DFT results

- NbTa [Pm3̄m, No. 221]: rSCAN volume 18.1 Å³ per atom
- hexagonal close-packed aluminum: DFT (PBEsol) DOS at the Fermi level 0.418 states/eV per atom